HfSiO$_{4}$, migration of the P interstitial, zircon-type, 1- charge state; RPA+ on r2SCAN's orbitals (remark: this method missed its lab check); migration barrier (along [0 0 1]): 0.95 eV
CaMgAsO$_{4}$F (C2/c), $\mathrm{Li_{Mg}}$ center; r2SCAN with HSE06 band edges; emission width at 300 K (electron capture at charge 0): 0.81 eV
NbInSr$_{2}$O$_{6}$ (P2$_{1}$/c), $\mathrm{Nb_{In}}$ center; HSE06; transition level above valence band (+2/+1): 3.92 eV; transition level below conduction band (+2/+1): 1.36 eV; transition level above valence band (+1/0): 4.29 eV; transition level below conduction band (+1/0): 0.99 eV; transition level above valence band (0/-1): 4.41 eV; transition level below conduction band (0/-1): 0.87 eV
MgZn3O4 (Pmn21), interstitial H; HSE06; transition level above valence band (+1/0): 3.15 eV; transition level below conduction band (+1/0): 0.06 eV